Computed values

formula; space group; system; functional; result
orthorhombic BaLaNS; Pca2_1, #29; -; MACE-MPA-0 (machine-learned potential); average volume per atom 28.5 Å³/atom
antiperovskite Sc3InN; Pm-3m, #221; at 1.5 GPa; r²SCAN-L; electronic DOS in a window of about ±0.2 eV centered on the Fermi energy 0.498 states/eV per atom